When a Zn atom (neighbours O at 1.90, 1.91 and 1.99 Å; H at 1.70 Å; nearest metal Zn at 2.78 Å; 1.7 Å from the defect) at an O vacancy holding two H (charge +1; as two H on metals; the missing O was bonded to 2 In and 2 Zn; nearest metals Zn at 1.8 Å, Zn at 2.4 Å, In at 2.5 Å, In at 2.6 Å and Zn at 2.7 Å) in a-In-Zn-O (cation ratio In:Zn = 1:3) is calculated with r²SCAN (remark: a learned potential made the glass; the structure isn't a minimum in HSE06; this form is never the stable one in HSE06), the net s spin on the atom (in its PAW sphere) is -0.012 electrons, the net p spin on the atom (in its PAW sphere) is 0.011 electrons and the net d spin on the atom (in its PAW sphere) is 0.077 electrons.
We ran r2SCAN on HSE06 geometries on Si on Ga's site next to a vacancy of Ga in wurtzite GaN (P63mc) (charge -1, spin 1/2, about C1 symmetry, nucleus: N with 4 Ga at 1.95 to 1.96 Å, 2.97 Å from the atom with the most spin) (remark: in a test radical the isotropic part was over 25% off the all-electron value) and found that its isotropic ¹⁴N hyperfine coupling a is 5.52 MHz and its axial ¹⁴N hyperfine coupling b (A∥ = a + 2b) is 2.19 MHz.
When monoclinic (P21/c) ZrO₂ with Gd on 3.12% of cation sites and F on 1.56% of anion sites (fully relaxed Zr₃₁GdO₆₃F supercell, one special quasi-random structure) is calculated with PBEsol (remark: not checked against measurements), the energy relative to the polar Pca21 phase is -48.4 meV per formula unit.
When Al₀.₆₇Sc₀.₃₃N with 12.5% cation-site La doping in the layered-hexagonal (h-BN-type) phase, layers held planar (fully relaxed Al₂₆Sc₁₆La₆N₄₈ supercell, one special quasi-random structure) is calculated with HSE06 on r2SCAN+rVV10 geometries (remark: not checked against measurements), the energy relative to the wurtzite phase is 132.2 meV per formula unit.
We ran rev-vdW-DF2 on the reaction Rh(PF3)2* → Rh(PF3)* + PF3* on Al/Rh-terminated RhAl(110) (remark: this method puts whole depositions too far uphill) and found that its reaction energy (each species adsorbed separately) is 0.05 eV.
When La-substituted polar orthorhombic HfO₂ with La on 6.25% of cation sites and 1.56% of the O sites vacant to compensate it ((111) film, biaxial strain ε = -3%, one quasi-random cation arrangement in a Hf₃₀La₂O₆₃ cell) is calculated with r2SCAN+rVV10, the density is 10.496 g/cm³ and the effective polar phonon frequency is 304 cm-1.
When interstitial B in Au (Fm-3m) (in the lowest form on its migration path) is calculated with RPBE (remark: the same calculation in PBEsol missed its lab check), the relaxation volume is 10.9 Å³.
When an O atom (bonded to 2 In and 1 Ga; 2.54 Å from the defect) at an O vacancy holding one H (charge +1; as H on metal; the missing O was bonded to 1 In, 1 Ga and 1 Zn; nearest metals Ga at 1.7 Å, Zn at 2.0 Å, In at 2.3 Å, Ga at 2.8 Å and Ga at 3.3 Å) in low-density amorphous structure of InGaZnO₄ at 5.53 grams per cubic centimetre is calculated with r²SCAN (remark: such values missed their lab check; a learned potential made the glass; includes a lasting rearrangement of the glass), the quadrupole coupling C_Q of ¹⁷O is 5.89 MHz and the field-gradient asymmetry η is 0.27.
When an extra Al atom in amorphous SiOₓ with x = 1.75 (q = +3, average of the lowest-energy sites of the cells) is calculated with r²SCAN (remark: this method missed its lab check; the glass is a bond-switching model), the distance from Al to its nearest atom is 1.85 Å.
When an O atom (bonded to 1 In, 1 Ga and 1 Zn; 2.69 Å from the defect) at an O vacancy holding one H (charge +1; as H on metal; the missing O was bonded to 1 In, 2 Ga and 1 Zn; nearest metals Zn at 1.9 Å, In at 2.0 Å, Ga at 2.4 Å, Ga at 2.9 Å and Ga at 3.2 Å) in amorphous In-Ga-Zn oxide (In:Ga:Zn = 1:2:1) is calculated with HSE06 on r2SCAN geometries (remark: such values missed their lab check; a learned potential made the glass; includes a lasting rearrangement of the glass), the quadrupole coupling C_Q of ¹⁷O is 5.01 MHz.
When the gas-phase dissociative electron attachment e⁻ + InMeCl2 → InCl2 + CH3⁻ is calculated with PBE0-D3(BJ)//ωB97X-D3(BJ) (remark: not checked against measurements), the thermochemical threshold energy at 0 K is 2.64 eV.
When substitutional tungsten on the titanium site in TiAlN₂ (I4₁/amd, tetragonal) (ordered phase of the alloy) is calculated with PBEsol on r2SCAN geometries (remark: not checked against measurements), the solution energy (against bulk W and bulk Ti) is 3.12 eV.